Simulation summary

When the CH2CHCHCH2* + O* → CH2CHCHCH* + OH* step on the (10-15) surface of Ru is calculated with harmonic transition-state theory on optB88-vdW//rev-vdW-DF2 (remark: the same calculation in rev-vdW-DF2 missed its lab check on barriers), the lg(kf/s⁻¹) at 200 °C, site-normalised, unit coverages is -6.4, the lg(kf/s⁻¹) at 300 °C, site-normalised, unit coverages is -3.1, the lg(kf/s⁻¹) at 400 °C, site-normalised, unit coverages is -0.7 and the log10(k_rev/s⁻¹) at 300 °C, per site at unit coverages is 3.3.